- cubic diamond (C), Be on a lattice site, charge -1, spin 1/2, about C3v symmetry, nucleus: C with 4 C at 1.50 to 1.55 Å, 1.5 Å from the atom with the most spin, mean of 3 alike: DD-PBE0 on HSE06 geometries ¹³C isotropic hyperfine parameter a_iso -9.81 MHz, anisotropic ¹³C HFC A_aniso (A∥ = A_iso + 2A_aniso) 2.26 MHz, spin density integrated over the atom's Voronoi cell 0.007 electrons
- 4H-SiC, Sc substituting for Si adjacent to the C vacancy, 4H polytype, charge 0, spin 1/2, on the hexagonal site of C and the quasi-cubic site of Si, about Cs symmetry, nucleus: C with 4 Si at 1.88 to 1.92 Å and 1 Sc at 2.91 Å, 1.88 Å from the atom with the most spin: r2SCAN on HSE06 geometries (remark: in a test radical the isotropic part was over 25% off the all-electron value) ¹³C isotropic hyperfine parameter a_iso 42.7 MHz, anisotropic ¹³C HFC A_aniso (A∥ = A_iso + 2A_aniso) 6.55 MHz